Calculated properties

- TiIn4N5 (I-4m2): HSE (remark: doubtful: a missing or small moment may come from starting with too little spin, or none) calculated band gap 0.00 eV
- Ta2CdO6 (Imm2): N12 (remark: doubtful: it includes the strain energy of another functional's geometry) formation energy -2.42 eV/atom